Calculated properties

Compound  Case  Functional  Remark  Result
solution-phase equilibrium HO2⁻ + [Co(H2O)6]²⁺ ⇌ [Co(HO2)(H2O)5]⁺ + H2O (solvent: water)  ligand, in any protonation state: peroxide  PBE0-D3(BJ)/SMD//B3LYP-D4 with no outer waters  the same calculation in ωB97M-V/SMD missed its lab check; the method's mean absolute error on like measurements is 8.8 log units  log10 of the stability constant at 25 °C 11.5
single Ni_Mo defect on a site 4.0 Å under the stepped (321) surface of Mo  -  rev-vdW-DF2  -  height of the nickel atom over the uppermost atoms of the pristine surface -3.99 Å; Ni offset from the lattice site 0.05 Å; shortest d(Ni–Mo) 2.67 Å; Bader charge on Ni -0.41 e; largest atomic displacement in the host lattice 0.08 Å
In-Ga-Zn oxide (amorphous, 2:1:1 metal atomic ratio)  In atom (neighbours O at 2.14, 2.14, 2.24, 2.27, 2.32 and 2.56 Å; nearest metal Ga at 3.10 Å; 1.98 Å from the defect) at an O vacancy (charge +2; the missing O was bonded to 1 In and 2 Ga; nearest metals In at 2.0 Å, Ga at 2.6 Å, Ga at 2.7 Å, Zn at 3.1 Å and Zn at 3.3 Å)  r2SCAN ΔSCF  not checked against measurements; a learned potential made the glass; without the cell's charged background, about 0.2 eV higher per unit of positive charge  In 3d BE shift vs. mean In BE of the defect-free film 0.66 eV
the reaction Ta(C2H5)Cl4* → Ta(C2H4)Cl4* + H* on Al-terminated Al3Ta(110)  -  r2SCAN+rVV10//rev-vdW-DF2  this method puts whole depositions too far uphill  ΔE of reaction with adsorbates at infinite separation 0.42 eV